DFT results

When the PbNi(BO$_3$)$_2$ (10$\bar{1}$4) surface in R$\bar{3}$ is calculated with r2SCAN, the surface energy σ is 0.84 J/m².
We ran r²SCAN+rVV10 on the (100) surface of strontium aluminum arsenide Sr$_3$Al$_2$As$_4$ in C2/c and found that its surface energy σ is 0.75 J/m².
When the (011) surface of barium magnesium phosphide Ba$_2$MgP$_2$ in Cmc2$_1$ is calculated with r²SCAN+rVV10, the surface energy σ is 0.74 J/m².
We ran r2SCAN on the ZnSiAsP (110) surface in I2$_1$2$_1$2$_1$ and found that its surface energy σ is 0.86 J/m².